{"formula": "TaW₃", "sg": "Immm", "case": "+2% (001) biaxial strain", "xc": "mBEEF", "density of electronic states g(E) within roughly 0.2 eV on either side of the Fermi level [states/eV per atom]": 0.367, "mean Fermi speed [10⁵ m/s]": 8.007, "strain energy per atom [meV per atom]": 18.15, "mean in-plane normal stress in the tension-positive convention [GPa]": 9.115}
{"formula": "GaAlS₂Se", "sg": "Cm", "case": "+1% (100) biaxial strain", "xc": "SG4", "total (electronic + ionic) dielectric constant": 9.4}